Calculated properties

Compound; Symmetry; Case; Method; Remark; Result; expt.
In2Al3GaN6; Cm; -; PET-OMAD-S (machine-learned potential); -; compression modulus 170 GPa; -
GST124; -; Sn_Sb center (site 1 of 2) in a sheet, 1 in every 8 substituted; r²SCAN; -; "unit-cell parameter a 4.235 Å; vertical height h between the lowest and highest atoms 11.15 Å; average nearest-neighbor distance at the 6-coordinate dopant site 3.104 Å; per-atom area change ΔA/A_0 -0.413 %"; -
CeMn2Ge2; I4/mmm; -; PBEsol; -; V/N 16.5 Å³/atom; -
CsGaS2-mC16(001) slab; -; 16.6 Å thick layer; PBEsol+D3; doubtful: it includes the strain energy of another functional's geometry; γ_surf 0.55 J/m²; -
Pd3Ir2PtGe3; Pm; -; PET-OMat-S (machine-learned potential); -; ΔH_f -0.34 eV per atom; -
Li3Cl2I(110) slab; I4/mmm; 13.7 Å thick layer; PBE0@PBE; -; calculated minimum direct energy gap 6.575 eV; -
Nb2Mo2SSe7; P3m1; Sb_Nb center (next to 3 S and 3 Se), doped with 25% antimony; LAK; -; density of states within about 0.4 eV of the Fermi energy 0.327 states/eV per atom; -
InGaS2; P-6m2; -; PBE+D3(BJ); -; "shear modulus (VRH average) 18.07 GPa; E_Hill 45.48 GPa; stiffness matrix element C11 87.85 GPa; stiffness matrix element C12 26.10 GPa"; -
Ti2SeS(100) slab; Imm2; 6.6 Å thick layer; rev-vdW-DF2; doubtful: it includes the strain energy of another functional's geometry; γ_surf 1.64 J/m²; -
CoNi2Al3; Cmmm; -; PET-OMat-S (machine-learned potential); -; V/N 11.9 Å³/atom; -
SnBiSbTe4; -; isolated sheet; PBEsol; -; electron affinity χ 4.46 eV; -
theta-aluminum oxide(100) slab; -; 5.8 Å thick layer; LDA; doubtful: it includes the strain energy of another functional's geometry; γ_surf 0.92 J/m²; Al2O3 (phase not stated): mean surface energy 0.905 J/m² (polycrystal)